Sr$_7$CaAs$_4$ (C2/m) by r2SCAN+D4 -> formation energy referenced to the I4/mmm phases of Sr$_2$As and Ca$_2$As -8.001 meV/atom